aqueous [VO(C6H5O7)(H2O)2]⁻, distorted octahedral, doublet, ligand bound by 1 alcohol O and 2 carboxyl O, protonated at carboxyl O; ligand, in any protonation state: citrate; B3LYP-D4/C-PCM with no outer waters; bond length from V to the ligand's alcohol O 1.916 Å; shortest bond length from V to the ligand's carboxyl O 1.985 Å; longest bond length from V to the ligand's carboxyl O 2.166 Å; bond length from V to oxo 1.607 Å; bond length from V to water 2.129 Å